Compound; Symmetry; Case; Functional; Remark; Result
K3MgZn2As3O12; C2; -; PBEsol; doubtful; hole mass (harmonic mean over directions) 6.501 m_e
Sn3PbF12; P4/mmm; -; PBEsol; doubtful: the cell's symmetry or starting geometry may have kept it from a lower structure; hole mass (harmonic mean over directions) 0.509 m_e
GeBiSbTe4; Pm; -; LDA; doubtful: the gap is so narrow that the bands may be inverted; hole mass (harmonic mean over directions) 0.397 m_e
CuKC2; P4/mmm; -; r2SCAN; -; hole mass (harmonic mean over directions) 1.026 m_e
Bi2SSe2; R3m; -; r2SCAN+D3(BJ); -; hole mass (harmonic mean over directions) 0.520 m_e
strontium gallate; Fd-3m; -; PBEsol; -; "hole mass (harmonic mean over directions) 2.638 m_e; shear modulus (Hill average) 27.13 GPa; Young's modulus (Hill average) 76.65 GPa; elastic constant C11 156.1 GPa; elastic constant C12 141.3 GPa; elastic constant C44 59.64 GPa"
VMg2I6; C2/m; ultrathin sheet, 1-layer slab; HSE12; -; "hole mass (harmonic mean over directions) 1.077 m_e; largest spin moment on one atom 2.827 μB"
ZnMoN2; P63/mmc; -; PBEsol; doubtful: the gap is so narrow that the bands may be inverted; hole mass (harmonic mean over directions) 0.800 m_e
Pt4HfS4Se6; Cm; ultrathin sheet, 1-layer slab; rVV10; -; hole mass (harmonic mean over directions) 0.254 m_e
Bi3Ir4AsS4; R3; -; r2SCAN; -; "hole mass (harmonic mean over directions) 0.437 m_e; shear modulus (Hill average) 85.39 GPa; Young's modulus (Hill average) 213.6 GPa; energy of mixing from IrBiS and IrAsS in the P213 structure 45.08 meV/atom; Poisson's ratio (Hill average) 0.251; longitudinal speed of sound in a polycrystal 4.691 km/s"
beta-tridymite silica; -; -; r2SCAN; doubtful; hole mass (harmonic mean over directions) 1.471 m_e
Sr2RaS3; P-3m1; -; PBEsol; -; "hole mass (harmonic mean over directions) 0.591 m_e; shear modulus (Hill average) 29.43 GPa; Young's modulus (Hill average) 73.53 GPa; elastic constant C11 83.61 GPa; elastic constant C12 26.16 GPa"